Calculated properties

Compound & Space group & System & Theory & Work function φ [eV] & observed \\
\hline
Zr2PbC & #194 & (0001) surface plane, terminated by Pb over Zr & r²SCAN & 4.87 & - \\
AuSn & #11 & (100) surface plane, terminated by Au over Sn & r²SCAN & 4.41 & - \\
Ba2VSe4 & #11 & (001) surface plane, terminated by Ba over Se & r2SCAN+rVV10 & 3.08 & - \\
VIrGe & #216 & (311) surface plane, terminated by half a layer of Ir over Ge & r²SCAN & 4.25 & - \\
L12 Ni3Pd & #221 & (110) surface plane, terminated by 2 Ni over NiPd & r²SCAN & 4.37 & - \\
SrIr2GaSi & #129 & (001) surface plane, terminated by Si over 2 Ir & r²SCAN & 5.00 & - \\
AgCu3F6 & #12 & (20-1) surface plane, terminated by 2 F over F, pattern: 1 of 2 that end so & r²SCAN & 4.97 & - \\
BaNiCuAs2 & #119 & (101) surface plane, terminated by half a layer of Ba over Cu & r²SCAN & 2.44 & - \\
EuPt4In & F-43m & (100) surface, ending in half a plane of Eu over 2 Pt & r²SCAN & 3.35 & - \\
Au2InGa & #11 & (001) surface plane, terminated by half a layer of Ga over Au & r²SCAN & 4.56 & - \\
Co4ZnSi3 & #146 & (01-12) surface plane, terminated by Si over CoSi & r²SCAN & 5.14 & - \\
clathrate-I Si & - & (100) surface plane, terminated by 6 Si over 2 Si & r²SCAN & 4.74 & Si (Fd-3m): work function 4.91 eV (single crystal, (100) face, p-type, not well substantiated, contact potential difference) \\